Computed values

We ran PBEsol on r2SCAN geometries on Sn diffusing by the vacancy mechanism in Al<sub>3</sub>Ti (#139) (substitutional on the Al site, paired with V_Al) (remark: not checked against measurements) and found that its E<sub>b</sub>(solute–vacancy), with E<sub>b</sub> > 0 for attraction is 0.27 eV. When the reaction Ru(tmm)(CO)* → Ru(CO)* + tmm* on Ru(10-11) (tmm: trimethylenemethane) is calculated with r2SCAN+rVV10//rev-vdW-DF2 (remark: this method puts whole depositions too far uphill), the energy change of the surface reaction, each species adsorbed on its own is -0.14 eV. We ran ωB97M-V//ωB97X-D3(BJ) on gaseous TaCl4Br (name: bromotetrachlorotantalum) and found that its Br(4p) character of the hole left by vertical ionisation is 70 %, its Cl(3p) character of the hole left by vertical ionisation is 30 % and its RMS radius of the orbital vacated by vertical ionization is 2.1 angstrom. When a Ga atom (bonded to 4 O; 3.57 Å from the defect) at an O vacancy (charge +2; the missing O was bonded to 3 In and 1 Ga; nearest metals In at 2.2 Å, Ga at 2.2 Å, In at 2.4 Å, In at 2.9 Å and Zn at 3.5 Å) in amorphous form of InGaZnO<sub>4</sub> is calculated with LAK on r2SCAN geometries (remark: such values missed their lab check; a learned potential made the glass), the gallium-71 quadrupolar coupling C_Q is 12.2 MHz. We ran r2SCAN+rVV10 on the reaction Si-H + HBr → Si-Br + H2 of one molecule with one Si-H bond in a-SiN:H ([H] = 20 at.%, cell composition Si<sub>44</sub>N<sub>62</sub>H<sub>26</sub>) (at one 1.47 Å bond picked for a low transition state, with the attacked Si bonded to 1 H and 3 N, and the leaving H to 1 Si, in the product) (remark: the glass is a bond-switching model; the molecule splits at another bond first) and found that its net charge on the attacked Si by Bader partitioning is 2.94 e and its net Bader charge on the reacting molecule's Br is -0.69 e. When zinc-blende InP (F-43m) is calculated with GGA-PBEsol, the cell parameter a is 5.932 angstrom. Experiment gives it a = 5.86 Å (cubic). When the band of the skeletal bend at N bonded to two C and Hf (mixed with the rock of CH3 bonded to C; antisymmetric Hf-N stretch of N bonded to two C and Hf; one mode per cell) at the reacting site after the step N-H* + Hf(NEtMe)4 → N-Hf(NEtMe)3* + HNEtMe on AlN(10-10), with one NH2 on each top Al and one H on each top N (0.9 nm² cell) is calculated with r2SCAN+rVV10 (remark: noisy force constants; the product may have lower forms), the harmonic normal-mode frequency is 554 cm⁻¹ and the ν̃_harm with H replaced by ²H is 470 cm⁻¹. When wurtzite Al<sub>0.67</sub>Sc<sub>0.33</sub>N doped with 8.33% B on the cation sites ((0001) film, biaxial strain ε = 0%, one Al<sub>28</sub>Sc<sub>16</sub>B<sub>4</sub>N<sub>48</sub> quasirandom cell, no domain walls) is calculated with r2SCAN+rVV10 (remark: not checked against measurements), the piezoelectric stress constant e33 is 2.14 C/m², the piezoelectric stress constant e31 is -0.80 C/m², the piezoelectric stress constant e15 is -0.26 C/m² and the e<sub>31</sub>,f is -2.17 C/m². When gaseous SiH3(NHtBu) (name: (tert-butylamino)silane) is calculated with ωB97M-V//ωB97X-D3(BJ) (remark: not checked against measurements), the vertical ionization energy is 8.80 eV and the adiabatic ionisation energy is 8.34 eV. We ran rev-vdW-DF2 on the reaction SiClI2* → SiI2* + Cl* on Si-terminated IrSi(011) (axes b < a < c) (remark: not checked against measurements) and found that its energy change of the surface reaction, each species adsorbed on its own is -0.69 eV. When an O atom (bonded to 2 In and 1 Zn; 3.81 Å from the defect) at interstitial H (charge -1; as a hydroxyl; nearest metals Ga at 2.4 Å, Zn at 2.6 Å, Ga at 2.6 Å, Ga at 2.6 Å and In at 2.9 Å) in amorphous In-Ga-Zn oxide (In:Ga:Zn = 2:1:1) is calculated with HSE06 on r2SCAN geometries (remark: such values missed their lab check; a learned potential made the glass; the structure isn't a minimum in HSE06; metals trap two of the electrons, and in HSE06 such forms are almost never as stable as charge +1; includes a lasting rearrangement of the glass), the ¹⁷O QCC (C_Q) is 5.40 MHz. We ran optB88-vdW//rev-vdW-DF2 on CH<sub>3</sub>CHCHC/Rh(111) (remark: the same calculation in rev-vdW-DF2 missed its lab check) and found that its formation energy referenced to gas-phase CH<sub>4</sub> and H<sub>2</sub> is 3.08 eV. When an In atom (bonded to 5 O; 2.47 Å from the defect) at an O vacancy (charge 0; the missing O was bonded to 2 In and 2 Zn; nearest metals Zn at 1.7 Å, In at 1.8 Å, In at 2.5 Å, Zn at 2.6 Å and Zn at 3.5 Å) in amorphous 1:1:2 indium-gallium-zinc oxide is calculated with r²SCAN (remark: not checked against measurements; a learned potential made the glass; with the core hole its sign may differ), the initial-state In 1s binding energy relative to the average for indium in the defect-free film is 0.24 eV and the initial-state In 1s core-level binding energy shift relative to the same atom in the defect-free structure is 0.10 eV. When the reaction [C4H10N]* + Hf(NMe2)4 → NMe2* + [C4H10N]Hf(NMe2)3 (Hf(NMe2)4 = tetrakis(dimethylamido)hafnium) at a full inhibitor layer of butylamine (bound by BuNH2 + OH* → C4H10N* + H2O; 4.2 per nm²), less one molecule per cell, on amorphous HfO2 with 6.7 OH per nm² (1.19 nm² cell) is calculated with HSE06-D3(BJ)//r2SCAN+rVV10 (remark: not checked against measurements; in the adsorbed product the ligand only bridges to the surface; one patch of a glass that a learned potential made), the ΔE<sub>rxn</sub> (separated reactants → adsorbed products) is -0.46 eV. When AlF<sub>2</sub> adsorbed on the Al-terminated Al<sub>3</sub>Ta(110) surface is calculated with optB88-vdW//rev-vdW-DF2 (remark: the same calculation in rev-vdW-DF2 missed its lab check), the ΔE<sub>f</sub> (vs. Al(s), HF(g), H<sub>2</sub>(g)) is -3.85 eV. We ran PBEsol ΔSCF on r2SCAN+rVV10 geometries on an N atom (in C6H18HfN3; bonded to 2 C and Hf, and to Mo of the surface; one of 2 alike) of the adsorbed product of the step Hf(NMe2)4 → Hf(NMe2)3* + NMe2* on clean Mo(110) (surface coverage 0.89 nm⁻²) (remark: not checked against measurements; the product may have lower forms) and found that its N 1s XPS chemical shift vs. N bonded to 2 C and Hf in tetrakis(dimethylamido)hafnium vapor with the work function of the adsorbate-free surface added is 0.43 eV.